underdense amorphous InGaZnO4 of density 4.75 g/cm³, O atom (of a hydroxyl; neighbours Ga at 1.93 Å (which has 4 O), Zn at 2.18 Å (4 O); H at 0.975 Å; 0.98 Å from the defect) at interstitial H (charge +1; as a hydroxyl; nearest metals Ga at 2.4 Å, Zn at 2.5 Å, Zn at 2.7 Å, Zn at 2.7 Å and Zn at 3.2 Å) / HSE06 ΔSCF on r2SCAN geometries (remark: a learned potential made the glass; without the cell's charged background, about 0.2 eV higher per unit of positive charge) / O 1s BE shift vs. mean O BE of the defect-free film: 1.72 eV